Simulation summary

ordered In0.5Ga0.5Te, freestanding sheet, bilayer, parallel stacking, Te over Te; PBE+D3 (remark: doubtful); electron affinity: 4.11 eV
molybdenum ditelluride (MoTe2), freestanding sheet; r2SCAN meta-GGA; electron affinity: 3.81 eV
InSe, sheet, two layers, turned 180°, Se over a hollow; SCAN; electron affinity: 4.58 eV